Simulation summary

Calculations on monoclinic Ca2Ag7AuP4 (Pm) with HSE06 yield a theoretical band gap of 0.00 eV.

Calculations on an oxygen-for-fluorine substitution (site 2 of 2) in monoclinic LiVF6 (C2/m) (dopant: O, 16.7%) with TASK yield a total spin moment ms of the cell of 1 μB and a largest on-site spin moment of 0.830 μB.